1. Ag₅F₁₃Ti₂ (C2/m), +1.5% isotropic strain within the (001) plane: DFT-PBEsol unit cell dimension a 11.40 Å, lattice constant b 5.819 Å, c-axis length 8.209 Å, crystallographic density Dx 5.404 g cm⁻³, avg. NN distance rNN 2.061 Å, minimum first-shell coordination distance d_min of Ag 2.348 Å